compound & case & theory & remark & calculated mean energy of the majority-spin Nb d level in the gap (above the valence band edge) [eV] & calculated bottom of the majority-spin Nb d level in the gap (above the valence band edge) [eV] & calculated top of the majority-spin Nb d level in the gap (above the valence band edge) [eV] & filling of the majority-spin Nb d level in the gap [%] & share on Nb of the majority-spin Nb d level in the gap [%] \\
\hline
β-Ga2O3 (C2/m) with Nb on 4.17% of the Ga sites (1.6×10²¹ cm⁻³) & periodic array of neutral dopants, site beside 6 O, at the undoped r2SCAN lattice, site symmetry m, no spin-orbit coupling & LAK on r2SCAN geometries & not checked against measurements; dopant states pin the Fermi level, so the carrier count is an estimate & 3.37 & 3.32 & 3.41 & 100 & 82 \\
β-Ga2O3 (C2/m) with Nb on 8.33% of the Ga sites (3.2×10²¹ cm⁻³) & periodic array of neutral dopants, site beside 6 O, at the undoped r2SCAN lattice, site symmetry m, no spin-orbit coupling & LAK on r2SCAN geometries & not checked against measurements; dopant states pin the Fermi level, so the carrier count is an estimate & 3.46 & 3.32 & 3.56 & 100 & 82 \\